First-principles data

[GW (G0W0@r2SCAN)] Sc2AlN3 in I4/mmm, ε_[001] = +2.25%, uniaxial: calculated smallest direct gap = 1.591 eV
[r2SCAN] Ti2Zn2Sn in Cmmm: density = 6.940 g/cm³, mean distance to the nearest neighbour = 2.606 Å, lattice constant a = 4.201 Å, lattice constant b = 13.03 Å, lattice constant c = 3.019 Å, mean distance from the Ti site to its 13 nearest neighbours = 2.919 Å
[optB88-vdW] SrAgPt2Sn in I-4m2: calculated band gap = 0.0 eV
[r2SCAN] TiNbCo4Al2 in Pmm2: calculated band gap = 0.0 eV
[LDA (VWN)] Ta7Pt in I4/mmm, uniaxial ε_[100] = -1.5%, ε_⊥ = 0: density of states within about 0.2 eV of the Fermi level = 0.687 states/eV per atom
[SevenNet-0 (machine-learned potential)] RbLiZnSe2 in I-4m2: bulk modulus = 21 GPa
[PBEsol] Rb2PdAsP in P21/m, (001) plane strained biaxially by +1.2%: calculated smallest direct gap = 0.942 eV
[r2SCAN] BaAu3 in R-3m: density = 11.51 g/cm³, mean distance to the nearest neighbour = 2.934 Å, lattice constant a = 4.740 Å, lattice constant c = 16.20 Å, mean distance from the Au site to its first shell of neighbours = 2.917 Å
[r2SCAN] LuZnGa5 in P4/mmm: volume = 18 Å³/atom
[r2SCAN] Ca2AgCuAs2 in P-6m2 (remark: doubtful: the gap is so narrow that the bands may be inverted): mean electron mass = 0.35 m_e
[HSE06] CuSbS in Pnma: calculated band gap = 0.7 eV
[DSH+SOC] NaAgC2 in P4/mmm: calculated band gap = 3.0 eV
[evGW0@PBEsol] Sc2Ti2O7 in C2/m: calculated band gap = 6.5 eV
[PBEsol] AuAl in P213, with the lattice vectors of PtAl: density of states within about 0.2 eV of the Fermi level = 0.185 states/eV per atom
[DD-r2SCANH] NaSbSSe in R3m: calculated band gap = 1.3 eV
[LDA] Ti5Rh3 in P4/mmm: density of states within about 0.2 eV of the Fermi level = 0.790 states/eV per atom
[rSCAN] Na2LiTaS4 in P-42m (remark: doubtful: it includes the strain energy of another functional's geometry): energy of formation = -1.3 eV/atom
[AM05] Zr2BiSb in R3m, -1.5% uniaxial strain along [0001]: density of states within about 0.2 eV of the Fermi level = 0.308 states/eV per atom, mean Fermi velocity = 2.946 10⁵ m/s
[HSE06] DyRh2PtB in P4/mmm: volume = 15 Å³/atom
[PBEsol] RbCdGaBr6 in P312, on the lattice of RbCdInBr6: static permittivity = 9
[PBEsol] CaSr3S4 in P4/mmm, (100) plane strained biaxially by +1.5%: lowest optical phonon at the zone centre (negative if imaginary) = 61.84 cm⁻¹, mean electronic relative permittivity = 4.889, long-wavelength refractive index (mean over directions) = 2.211
[r2SCAN] CaInAlTe4 in P4/nbm: density = 4.850 g/cm³, mean distance to the nearest neighbour = 2.776 Å, lattice constant a = 8.200 Å, lattice constant c = 7.050 Å, mean distance from the Ca site to its 8 nearest neighbours = 3.419 Å
[LDA] CdZrGeO5 in C2/c: hole mass (harmonic mean over directions) = 2.954 m_e
[HSE06] Y4AgZn in P4/mmm: elastic constant C33 = 86.38 GPa, elastic constant C44 = 39.25 GPa, Poisson's ratio (Hill average) = 0.233, longitudinal speed of sound in a polycrystal = 4.284 km/s, transverse speed of sound in a polycrystal = 2.529 km/s, elastic Debye temperature = 276.4 K